Within r2SCAN, interstitial carbon near the 4H-SiC(112̄0)/SiO₂ interface (2.2 Å from interface 1 in the amorphous SiO₂ layer, with 1 O and 1 Si nearest neighbors at charge +2 versus 1 O and 2 Si at charge -2) (remark: one site in one model; shallow levels aren't counted; includes a wider rearrangement of the stack) is found to have a stable charge state at the VBM of 4H-SiC of 1 e and a stable defect charge in the n-type limit (E_F = E_CBM) of 4H-SiC of 0.00 e.